crystal; symmetry; system; functional; isotropic ¹⁴N hyperfine coupling a [MHz]; axial ¹⁴N hyperfine coupling b (A∥ = a + 2b) [MHz]; quadrupole coupling eQVzz/h of ¹⁴N [MHz]; net spin on the atom (in its Voronoi cell) [electrons]
beta-Si3N4; P63/m; interstitial Ti atom (Ti_i), charge +1, spin 3/2, about S6 symmetry, nucleus: N with 3 Si at 1.73 to 1.74 Å, 3.28 Å from the atom with the most spin, mean of 6 alike; DD-PBE0 on HSE06 geometries; 1.74; 0.33; -2.32; 0.027